DFT results

We ran r2SCAN+rVV10 on P21/c Hf0.5Zr0.5O2 with 6.25% of the cations replaced by Er, charge-balanced by O vacancies at 1.56% site concentration (film constrained in plane to the (001) net of the polar phase, biaxially strained by +2%, own lowest-energy orientation, alloy modeled by one Hf15Zr15Er2O63 SQS) and found that its average Bader charge of O is -1.35 e.